Simulation summary

With CCSD(T)//ωB97X-D3(BJ), we obtain for the gas-phase dissociation NI2 → NI + I (remark: not checked against measurements) a dissociation energy at 0 K of 1.25 eV.

With B2GP-PLYP-D3(BJ)//ωB97X-D3(BJ), we obtain for the gas-phase dissociation InH2(NHMe) → InH(NHMe) + H (remark: not checked against measurements) a dissociation energy at 0 K of 2.97 eV.

With CCSD(T)//ωB97X-D3(BJ), we obtain for the gas-phase dissociation SiMe2 → SiMe + CH3 (remark: not checked against measurements) a dissociation energy at 0 K of 3.13 eV.

Calculations on the gas-phase dissociation AsCl2(OtBu) → AsCl2 + OtBu with B2GP-PLYP-D3(BJ)//ωB97X-D3(BJ) (remark: not checked against measurements) yield a dissociation energy at 0 K of 3.22 eV.

With B2GP-PLYP-D3(BJ)//ωB97X-D3(BJ), we obtain for the gas-phase dissociation SnH2(OMe2) → SnH2 + Me2O (remark: not checked against measurements) a dissociation energy at 0 K of 0.68 eV.

Calculations on the gas-phase dissociation WO2Me → W(O)Me + O with CCSD(T)//ωB97X-D3(BJ) (remark: not checked against measurements; some of this molecule's thresholds have a large triples correction) yield a dissociation energy at 0 K of 7.46 eV.

With ωB97M-V//ωB97X-D3(BJ), we obtain for the gas-phase dissociation Ta(NtBu)(OH)3 → Ta(NtBu)(OH)2 + OH (remark: not checked against measurements) a dissociation energy at 0 K of 5.41 eV.

With PBE0-D3(BJ)//ωB97X-D3(BJ), we obtain for the gas-phase dissociation PCl2(OSiMe3) → PCl2 + OSiMe3 (remark: not checked against measurements) a dissociation energy at 0 K of 4.24 eV.

With B2GP-PLYP-D3(BJ)//ωB97X-D3(BJ), we obtain for the gas-phase dissociation Ta(vinyl)Cl4 → Ta(vinyl)Cl3 + Cl (remark: not checked against measurements) a dissociation energy at 0 K of 3.88 eV.

With r2SCAN-D4//ωB97X-D3(BJ), we obtain for the Co(SiH$_{3}$)(CO)$_{3}$ + CO dissociation channel of the isolated Co(SiH$_{3}$)(CO)$_{4}$ molecule (remark: not checked against measurements) a dissociation energy at 0 K of 1.74 eV.

Calculations on the gas-phase bond fission of CoH(CO)$_{3}$ yielding Co(CO)$_{3}$ + H with B2GP-PLYP-D3(BJ)//ωB97X-D3(BJ) (remark: not checked against measurements; the double hybrid and the other functionals disagree; spin-contaminated) yield a dissociation energy at 0 K of 3.47 eV.

With PBE0-D3(BJ)//ωB97X-D3(BJ), we obtain for the gas-phase dissociation SnH3(NHtBu) → SnH3 + NHtBu (remark: not checked against measurements) a dissociation energy at 0 K of 2.75 eV.

Calculations on the Pd(OH) + OH dissociation channel of the isolated Pd(OH)$_{2}$ molecule with B2GP-PLYP-D3(BJ)//ωB97X-D3(BJ) (remark: not checked against measurements) yield a dissociation energy at 0 K of 2.43 eV.

Calculations on the dissociation of gaseous As(SH) into As and SH with r2SCAN-D4//ωB97X-D3(BJ) (remark: not checked against measurements) yield a dissociation energy at 0 K of 2.61 eV.

Calculations on the gas-phase dissociation HiPr-amd → (CH3)2CHNHC(CH3)NC(CH3)2 + H (parent molecule: N,N'-diisopropylacetamidine) with r2SCAN-D4//ωB97X-D3(BJ) (remark: not checked against measurements) yield a dissociation energy at 0 K of 3.41 eV.

Calculations on the gas-phase dissociation GeMe2(NH2)2 → GeMe(NH2)2 + CH3 with B2GP-PLYP-D3(BJ)//ωB97X-D3(BJ) (remark: not checked against measurements) yield a dissociation energy at 0 K of 3.29 eV.